Calculated properties

| Formula | Symmetry | Case | Theory | Remark | Result | experiment |
|---|---|---|---|---|---|---|
| In$_2$CS (11$\bar{2}$0) | No. 160 | slab thickness = 7.7 Å | DFT-PBE | - | surface energy per unit area 0.7 J m-2 | - |
| SiGe$_5$ | No. 4 | - | DFT-PBEsol | - | average distance between Si and its 4 nearest neighbours 2.434 angstrom | - |
| Sn2GeSeTe2 | P3m1 | (11-20) surface, 8.5 Å film | DFT (LDA) | doubtful: it includes the strain energy of another functional's geometry | surface energy per unit area 0.4 J m-2 | - |
| orthorhombic tridymite (silica) | No. 20 | (110) slab, slab thickness = 4.4 Å | HSE06@PBE | - | calculated band gap E$_g$ 7.2 eV | bulk SiO2 (quartz, P3121): band gap 9.0 eV (approximate) |
| NiCoSi$_4$ | No. 166 | As at the Si position (10-fold site), 6.25% As doping | DFT-PBE | - | DOS within ~0.4 eV of E$_F$ 0.197 states/eV per atom | - |
| YAl2N3 | Cmc21 | (110) surface, 15.0 Å film | DFT-PBEsol | - | conduction band minimum below the vacuum level 1.6 eV | - |
| NiW (110) | No. 123 | slab thickness = 9.3 Å | AM05 | doubtful: it includes the strain energy of another functional's geometry | surface energy per unit area 3.3 J m-2 | - |
| ordered Mg$_{0.2}$Cd$_{0.8}$O | No. 12 | In at the Cd position (site 2 of 2), site fraction 1/12 | DFT-PBEsol | - | substitution energy -0.9 eV | - |
| ScRu | - | (110) film, about 9 Å thick, with Nb for the outermost Sc | DFT-r2SCAN | - | DOS within ~0.2 eV of E$_F$ 0.732 states/eV per atom | - |
| nickel(II) sulfide (001) | No. 225 | slab thickness = 4.7 Å | DFT-PBE | doubtful: it includes the strain energy of another functional's geometry | surface energy per unit area 0.1 J m-2 | - |
| Zn$_2$Mg$_2$BaSi$_3$ | No. 115 | Cs at the Ba position, site fraction 1/4 | DFT-r2SCAN | - | DOS within ~0.4 eV of E$_F$ 0.176 states/eV per atom | - |
| Al$_3$NP$_2$ | No. 21 | O at the N position, site fraction 1/4 | MACE-MPA-0 (machine-learned potential) | - | substitution energy -1.5 eV | - |
| MoTaN$_2$ | No. 194 | - | DFT-PBE | - | DOS within ~0.2 eV of E$_F$ 0.277 states/eV per atom; shear modulus (VRH average) 239.6 GPa; polycrystalline Young's modulus (Hill) 581.6 GPa; elastic stiffness coefficient c$_{11}$ 604.4 GPa; elastic stiffness coefficient c$_{12}$ 177.7 GPa; elastic stiffness coefficient c$_{13}$ 182.2 GPa | - |
| zincblende tin carbide | No. 216 | - | DFT-HSE06 | - | calculated band gap E$_g$ 1.5 eV | - |
| Li$_{12}$Cl$_9$I$_2$Br | No. 12 | - | DFT-PBE | - | direction-averaged hole mass m$_h$ (harmonic mean) 0.670 m_0; energy of mixing ΔE$_{mix}$ (reference states: Li$_4$Cl$_3$Br and Li$_4$Cl$_3$I, both in space group R$\bar{3}$m) 0.959 meV atom⁻¹ | - |
| ordered Ge$_{1.5}$Si$_{1.5}$N$_4$ | No. 146 | neutral O in an interstitial position, 28-site supercell | DFT-PBE | - | maximum host-atom displacement 0.549 angstrom | - |
| NbTaMgO$_6$ | No. 102 | - | DFT-PBEsol | - | calculated E$_g$ (direct) 2.285 eV | - |
| ordered Zr$_{0.5}$Ti$_{0.5}$N | No. 166 | - | DFT (LDA) | - | DOS within ~0.4 eV of E$_F$ 0.372 states/eV per atom | - |
| ordered Sc$_{0.25}$In$_{0.25}$Al$_{0.5}$N | No. 82 | neutral missing N atom, 32-site supercell | DFT (LDA) | - | calculated ε(lowest unoccupied) − ε(highest occupied) 0.000 eV | - |
| WTi3O8 | Cmmm | neutral O vacancy (site 2 of 3), 24-atom cell | DFT-PBEsol | - | average outward displacement of the defect's nearest neighbors 0.340 angstrom; maximum host-atom displacement 0.343 angstrom | - |
| aluminum nitride | - | neutral antisite N on the Al sublattice in a sheet, 32-site supercell | HSE06+D3(BJ) | doubtful: the k-mesh, or the interpolation on it, may be too coarse | conduction band minimum below the vacuum level 2.5 eV | - |
| Ti$_2$ZrN$_3$ | No. 164 | Fe at the Ti position, site fraction 1/8 | DFT-PBE | - | DOS within ~0.4 eV of E$_F$ 0.402 states/eV per atom; electron spin polarization in an energy window around E$_F$ -7.06 %; net μ$_{spin}$ per cell 3.559 Bohr magnetons; max. atomic spin moment m$_s$ 3.134 Bohr magnetons | - |
| B2 ScAg | Pm-3m | (110) surface, 4.8 Å film | revPBE | doubtful: it includes the strain energy of another functional's geometry | surface energy per unit area 1.0 J m-2 | - |
| HfTa2C3 | P-3m1 | - | DFT (LDA) | - | DOS within ~0.4 eV of E$_F$ 0.281 states/eV per atom | - |